{"formula": "fergusonite LaNbO4", "sg": "C2/c", "case": "Ru-on-Nb substitution, 1/4 substitution", "xc": "SevenNet-l3i5 (machine-learned potential)", "remark": "doubtful", "substitution energy [eV]": 7.14}
{"formula": "In2GaAl3As6", "sg": "P31m", "case": "neutral interstitial H atom, 36-atom host supercell, chemical potentials taken from the elemental phases", "xc": "DFT-LDA", "remark": "doubtful: it includes the strain energy of another functional's geometry", "E_form [eV]": 1.37}
{"formula": "NiAs-type AlP", "sg": "P63/mmc", "case": "(11-20) surface, 7.2 Å film", "xc": "SevenNet-0 (machine-learned potential)", "surface energy per unit area [J m-2]": 0.27}
{"formula": "La8CuSn2", "sg": "P-1", "xc": "r2SCAN meta-GGA", "computed energy gap [eV]": 0.00}
{"formula": "CaB2GeO6", "sg": "R-3", "case": "Cr substituting for Ge, 1 in 4", "xc": "r2SCAN+rVV10", "total magnetic moment per cell [μ_B]": 2, "maximum atom-resolved spin moment [μ_B]": 1.807}
{"formula": "Ru3CuAl6", "sg": "C2", "case": "Mn-on-Cu substitution, 1/4 substitution", "xc": "HSE06 hybrid DFT", "substitution energy [eV]": 0.96}
{"formula": "In3Al2AsSb4", "sg": "C2", "case": "neutral Al self-interstitial, 30-atom host supercell, chemical potentials taken from the elemental phases", "xc": "MACE-MPA-0 (machine-learned potential)", "E_form [eV]": 1.40}
{"formula": "Sc3Cu", "sg": "Pnma", "case": "(010) surface, 13.0 Å film", "xc": "r2SCAN+D3(BJ)-ATM", "surface energy per unit area [J m-2]": 1.72}
{"formula": "NiCuAl2", "sg": "R3m", "xc": "MACE-MPA-0 (machine-learned potential)", "remark": "without LO-TO splitting", "ω_max(Γ) [cm⁻¹]": 343}
{"formula": "PdIn2", "case": "(111)-oriented slab, thickness t ≈ 7 Å", "xc": "rVV10", "WF [eV]": 4.32}
{"formula": "Ba2InO3Br(100) slab", "sg": "P4/nmm", "case": "thickness t = 4.2 Å", "xc": "HSE06 hybrid DFT", "computed lowest direct band-gap energy E_dir [eV]": 2.882}
{"formula": "TaNbI6Br2", "sg": "C2", "xc": "r2SCAN+rVV10", "ΔH_f [eV atom⁻¹]": -0.96}
{"formula": "Pt2CuAl2", "sg": "P4/mbm", "case": "neutral Al vacancy, 30-atom cell, from the pure elements", "xc": "HSE06 hybrid DFT", "remark": "doubtful: it includes the strain energy of another functional's geometry", "E_form [eV]": 2.64}
{"formula": "PuB12(001) slab", "sg": "Fm-3m", "case": "thickness t = 7.4 Å", "xc": "r2SCAN meta-GGA", "net magnetization [Bohr magnetons per atom]": 0.47}
{"formula": "Sc2Rh4Pt2B", "sg": "I4/mmm", "case": "(101) surface, 4.6 Å film", "xc": "HSE06 hybrid DFT", "electronic DOS in a window of about ±0.2 eV centered on the Fermi energy [states/eV per atom]": 0.694}
{"formula": "BaMg2N2O8", "sg": "P-3", "xc": "vdW-DF3-opt2", "effective mass of electrons [mₑ]": 0.58}
{"formula": "PdTe2", "sg": "P-3m1", "case": "Se-on-Te substitution, 1/36 substitution", "xc": "optB88-vdW", "remark": "doubtful: it includes the strain energy of another functional's geometry", "substitution energy [eV]": 0.05}
{"formula": "NbWMoSe6", "sg": "Cm", "xc": "rVV10", "ΔH_f [eV atom⁻¹]": -0.61}
{"formula": "HgP2", "sg": "Pna21", "xc": "r2SCAN meta-GGA", "computed largest energy gap near the Fermi level [eV]": 1.467, "computed occupied-unoccupied gap [eV]": 1.467}
{"formula": "FePd2Ni5", "sg": "I4/mmm", "case": "neutral Fe vacancy, 32-atom host supercell, chemical potentials taken from the elemental phases", "xc": "r2SCAN meta-GGA", "E_form [eV]": 2.43}
{"formula": "Ti3Zn2O(001) slab", "sg": "P4132", "case": "thickness t = 5.1 Å", "xc": "r2SCAN meta-GGA", "WF [eV]": 3.70}
{"formula": "perovskite InCrO3(001) slab", "case": "thickness t = 10.3 Å", "xc": "PBEsol+DMFT", "remark": "not the ground state", "maximum PM-phase persistent d-shell moment [μ_B]": 2.909, "highest instantaneous on-site magnetic moment of the d electrons [μ_B]": 3.046}
{"formula": "Sr3Pd3Ga2Sn", "sg": "Amm2", "xc": "PET-OMAD-S (machine-learned potential)", "transverse sound velocity v_t of the polycrystalline aggregate [km/s]": 1.844, "Θ_D (elastic) [K]": 219.2}
{"formula": "Co3PtNi3", "sg": "P63/m", "xc": "MACE-MPA-0 (machine-learned potential)", "remark": "without LO-TO splitting", "ω_max(Γ) [cm⁻¹]": 256}